aqueous species Ti(C$_{2}$H$_{4}$NO$_{2}$)(OH)(H$_{2}$O)$_{3}$²⁺, distorted octahedral, singlet, ligand bound by 1 O on N and 1 carbonyl O, protonated at amide N; ligand, in any protonation state: acetohydroxamate
functional: B3LYP-D4/C-PCM with no outer waters
bond length from Ti to the ligand's O on N: 1.914 Å
bond length from Ti to the ligand's carbonyl O: 2.036 Å
bond length from Ti to hydroxide: 1.753 Å
shortest bond length from Ti to water: 2.057 Å
longest bond length from Ti to water: 2.086 Å